First-principles data

tetragonal Au3 Ir1 (I4/mmm, #139)
functional: PET-MAD-S 1.6 (machine-learned potential)
formation energy: 0.35 eV atom⁻¹

cubic Au7 Zn1 (Fm-3m, #225)
functional: HSE06
remark: doubtful: it includes the strain energy of another functional's geometry
formation energy: -0.08 eV atom⁻¹

tetragonal Ba1 Ge2 Ni1 Rh1 (I-4m2, #119)
functional: PBEsol
formation energy: -0.59 eV atom⁻¹

monoclinic Cd4 Mg1 Se5 Te1 Zn1 (Cm, #8)
functional: HSE06
formation energy: -0.83 eV atom⁻¹

tetragonal Li1 Na1 S1 (P42/mmc, #131)
functional: PBEsol
formation energy: -1.14 eV atom⁻¹

PtAlSi (F-43m)
functional: PBEsol+SOC
formation energy: -0.76 eV atom⁻¹

rhombohedral C1 Si9 (R3m, #160)
functional: rev-vdW-DF2
remark: doubtful: it includes the strain energy of another functional's geometry
formation energy: 0.18 eV atom⁻¹

rhombohedral Cs1 Sc1 Te2 (R3m, #160)
functional: revTPSS
remark: doubtful: it includes the strain energy of another functional's geometry
formation energy: -1.31 eV atom⁻¹

rhombohedral Bi7 Sb1 (R3m, #160)
functional: MACE-MPA-0 (machine-learned potential)
formation energy: 0.00 eV atom⁻¹

tetragonal Si1 Sr1 Zn1 (I41md, #109)
functional: LDA
remark: doubtful: it includes the strain energy of another functional's geometry
formation energy: -0.40 eV atom⁻¹

triclinic ordered Sr1.5Ca2.5RuN4 (P1, #1)
functional: HSE06
formation energy: -0.50 eV atom⁻¹

cubic Hf1 Mo1 Ni1 Ti1 (F-43m, #216)
functional: HSE06
formation energy: -0.20 eV atom⁻¹

tetragonal ordered Fe4CoSn0.5Ge0.5 (I4/mmm, #139)
functional: PBEsol
formation energy: 0.05 eV atom⁻¹

hexagonal Zn2 Zr1 (P-62m, #189)
functional: r2SCAN
formation energy: -0.32 eV atom⁻¹
experimental value: Zn2 Zr1 (Fd-3m): formation enthalpy = -148 kJ/mol (298 K)

monoclinic O4 Sr1 (C2/c, #15)
functional: r2SCAN
formation energy: -1.09 eV atom⁻¹

tetragonal Al1 Eu1 Sr2 (P4mm, #99)
functional: SevenNet-0 (machine-learned potential)
formation energy: -0.05 eV atom⁻¹

cubic Al1 Cu1 Hf1 Ni1 (F-43m, #216)
functional: r2SCAN
formation energy: -0.51 eV atom⁻¹

Nb3Ru6Mn2Fe (Immm)
functional: PET-OMat-S (machine-learned potential)
formation energy: -0.13 eV atom⁻¹

In3BP3Sb (Amm2)
functional: TM
formation energy: 0.04 eV atom⁻¹

orthorhombic Pt1 Sn4 (Ccce, #68)
functional: rSCAN
remark: doubtful: it includes the strain energy of another functional's geometry
formation energy: -0.23 eV atom⁻¹

tetragonal ordered Ba0.5Sr0.5GaSi (P4mm, #99)
functional: HSE06
formation energy: -0.27 eV atom⁻¹

tetragonal Au2 Ge2 Y1 (I4/mmm, #139)
functional: PET-OMAD-S (machine-learned potential)
formation energy: -0.51 eV atom⁻¹

monoclinic In1 Ir1 Pd1 (C2/m, #12)
functional: SG4
formation energy: -0.12 eV atom⁻¹

hexagonal Bi1 Ca2 Li2 Sb1 (P-6m2, #187)
functional: SG4
formation energy: -0.84 eV atom⁻¹